Calculated properties

crystal  symmetry  case  observed  functional  remark  result
cesium rubidium hafnium fluoride CsRbHfF6  F-43m  -  -  r2SCAN meta-GGA  -  volumetric mass density 4.59 g/cm3; decomposition energy ΔE_d (compound minus competing phases) 47 meV per atom; cohesive energy E_c 5.11 eV per atom
sodium copper phosphide NaCu4P2  R-3m  -  -  r2SCAN meta-GGA  -  volumetric mass density 5.37 g/cm3; cohesive energy E_c 3.58 eV per atom; DOS at E_F 0.216 per eV per atom
bismuth monochloride (BiCl)  C2/m  -  BiCl (phase not stated): formation enthalpy -131 kJ/mol (298 K)  r2SCAN+rVV10  -  ΔE_f -0.79 eV per atom
Sr2TaSbO6  P21/c  -  -  r2SCAN meta-GGA  -  volume 14.3 Å³ per atom
Fe4ZnB4  Immm  -  -  r2SCAN meta-GGA  -  volumetric mass density 7.03 g/cm3; decomposition energy ΔE_d (compound minus competing phases) 36 meV per atom; cohesive energy E_c 5.19 eV per atom; DOS at E_F 0.31 per eV per atom
ZnBe2SeS2  Imm2  -  -  a learned potential, on a structure that the potential relaxed and DFT didn't  -  MLIP-relaxed volume (no DFT relaxation) 16.69 Å³ per atom; E_f (MLIP energy and geometry, not DFT-relaxed) -1.111 eV per atom; energy relative to competing phases from a machine-learning potential, on a geometry optimized with the potential but not with DFT 70 meV per atom
TiMoB2O8  I-4m2  gap: HSE06, wavelength: 589, thickness: 500  -  r2SCAN with independent particles and HSE06's gap, at long wavelengths  -  zero-frequency IPA refractive index n(0) 2.49; IPA birefringence Δn(0) in the static limit 0.069
CuAl4Sb3Te2  I-4m2  -  -  HSE06 hybrid DFT  -  calculated smallest direct band-gap energy E_g,dir 1.57 eV
LaYO2I2  P4mm  -  -  r2SCAN+rVV10  -  magnetization M 0.00 μB per atom
RBBF (RbBe2(BO3)F2)  R32  -  -  r2SCAN meta-GGA  without LO-TO splitting  highest Γ-point phonon frequency 1305 cm-1
terbium manganese silicide TbMn2Si2  I4/mmm  -  -  DFT (PBEsol)  -  volume 15.2 Å³ per atom
potassium selenocyanate (KSeCN)  R3m  -  -  HSE06 hybrid DFT  -  calculated E_gap 4.56 eV
lead suboxide (Pb2O)  P42/mnm  -  Pb2O (phase not stated): formation enthalpy -51.2 kcal/mol, or -0.74 eV/atom (298 K)  rev-vdW-DF2  -  ΔE_f -0.52 eV per atom
Ti2InN MAX phase  -  -  superconducting temperature 7.3 K (Cr2AlC type, polycrystal, resistivity)  anisotropic Eliashberg theory in r2SCAN  -  anisotropic Eliashberg T_c (r2SCAN) 1.9 K
K2TiO2F2  Fmm2  -  -  r2SCAN+rVV10, at 0 K, by one route  -  P_s 25.0 μC/cm²
lithium cadmium arsenide Li4Cd5As5  R3m  -  -  r2SCAN, from the Fermi surface  -  average unscreened plasma frequency 2.10 eV